DFT results

crystal & space group & system & functional & remark & net reaction energy per atom removed [eV] \\
\hline
amorphous ZrF$_{4}$ model & - & reaction Zr* + 4 F* + Al(CH3)3(g) → Zr vacancy + ZrF3(CH3)(g) + AlF(CH3)2(g) at a top Zr atom (originally bonded to 6 F), A = 1.39 nm² per surface cell & RPBE//r2SCAN+rVV10 & r2SCAN+rVV10 missed its lab check on which materials etch; one site of one small amorphous model & 1.60 \\
YF$_{3}$(s) & Pnma & etch reaction YF3(s) + 2 Hacac(g) → YF(acac)2(g) + 2 HF(g) & r2SCAN+rVV10 & - & 3.60 \\
fluorinated rutile SnO2(110), with 9.3 F per nm² & - & reaction Sn* + 4 F* + 4 SiCl4(g) → Sn vacancy + SnCl4(g) + 4 SiFCl3(g) at a top Sn atom (originally bonded to 5 O and 1 F), 1.29 nm² cell & rev-vdW-DF2//r2SCAN+rVV10 & r2SCAN+rVV10 missed its lab check on which materials etch; sensitive to the slab's thickness; the last uptake includes an O atom's return to its site & 1.30 \\
(10$\bar{1}$4) NiCl$_{2}$ & - & reaction Ni* + 2 Cl* + 2 NH3(g) → Ni vacancy + NiCl2(NH3)2(g) at a top Ni atom (originally bonded to 5 Cl), A = 1.44 nm² per surface cell & HSE06-D3(BJ)//r2SCAN+rVV10 & not checked against measurements; another spin state is close in energy & 1.04 \\
HfF$_{4}$(s) & C2/c & etch reaction HfF4(s) + 2 H(Me2amd)(g) → HfF2(Me2amd)2(g) + 2 HF(g) (Me2amd = N,N'-dimethylacetamidinate) & HSE06-D3(BJ)//r2SCAN+rVV10 & only r2SCAN+rVV10 has a lab check's verdict & 2.91 \\
bulk Ir crystal & Fm-3m & etch reaction Ir(s) + 3 Hhfac(g) → Ir(hfac)3(g) + 1.5 H2(g) & rev-vdW-DF2//r2SCAN+rVV10 & only r2SCAN+rVV10 has a lab check's verdict & 1.00 \\
Cl-terminated ($\bar{1}$11) surface of monoclinic HfO$_{2}$ with 9.2 Cl atoms per nm² & - & reaction Hf* + 4 Cl* + 3 HBr(g) → Hf vacancy + HfClBr3(g) + 3 HCl(g) at a top Hf atom (originally bonded to 4 O and 3 Cl), A = 1.31 nm² per surface cell & ωB97M-V//r2SCAN+rVV10 & r2SCAN+rVV10 missed its lab check on which materials etch; includes the strain of a crowded layer; may include a rearrangement of the surface & 1.78 \\
(0001) LaF$_{3}$ & - & reaction La* + 3 F* + Si(CH3)3(OCH3)(g) → La vacancy + LaF2(OCH3)(g) + SiF(CH3)3(g) at a top La atom (originally bonded to 9 F), A = 1.33 nm² per surface cell & r2SCAN+rVV10 & this method missed its lab check on which materials etch & 6.39 \\